DFT results

formula & space group & functional & mean distance from the Pb site to its 6 nearest neighbours [Å] \\
\hline
Pb$_{2}$Nb$_{2}$O$_{7}$ & C2/m & HSE & 2.527 \\
PbBi2O4 & C2/m & HSE & 2.586 \\